First-principles data

C$_8$H$_6$Br$_4$ (P$\bar{1}$) by r²SCAN+D4 (remark: doubtful) => hole mass (harmonic mean over directions) 2.366 m_e